Calculated properties

crystal; system; method; remark; result
amorphous oxide with a metal composition of In:Ga:Zn = 1:4:1; "O atom (bonded to 1 In, 1 Ga and 1 Zn; 2.35 Å from the defect) at an O vacancy holding one H (charge -1; as H on metal; the missing O was bonded to 1 In, 1 Ga and 1 Zn; nearest metals Ga at 1.5 Å, In at 1.8 Å, Zn at 2.3 Å, In at 3.4 Å and Ga at 3.6 Å)"; DFT-r2SCAN; "not checked against measurements; a learned potential made the glass; metals trap two of the electrons, and in HSE06 such forms are almost never as stable as charge +1; without the cell's charged background, about 0.2 eV higher per unit of positive charge; with the core hole its sign may differ"; "O 1s XPS binding energy shift (initial-state approximation) referenced to the mean of all O sites in the defect-free film -0.72 eV; defect-induced initial-state shift in the O 1s binding energy of the same atom 0.39 eV"
reaction AlH(Cp)* → AlH* + (Cp)* on Al-terminated NiAl(100); -; harmonic transition-state theory on r²SCAN+rVV10//rev-vdW-DF2; "the same calculation in rev-vdW-DF2 missed its lab check on barriers; an adsorbate's ring lies on the surface, and has nearly left its metal; the barrier may be far too high, as the path may not begin at the reactant's lowest pose; no saddle, as the path falls straight to the products"; "log10 of the forward rate constant in s⁻¹ at 200 °C 7.9; log10 of the forward rate constant in s⁻¹ at 300 °C 9.0; log10 of the forward rate constant in s⁻¹ at 400 °C 9.8"